First-principles data

In6AlAs7 (indium aluminum arsenide) (R3, rhombohedral); r2SCAN+rVV10; shear modulus 31 GPa; Young's modulus 79 GPa
CaBi2O6 (Pnma); r2SCAN; shear modulus 57 GPa; Young's modulus 146 GPa
beta-Hg2MoO4 (P21/c, monoclinic); r2SCAN+rVV10; shear modulus 13 GPa; Young's modulus 34 GPa
RbY2Au4 (I4/mmm); r2SCAN; shear modulus 22 GPa; Young's modulus 57 GPa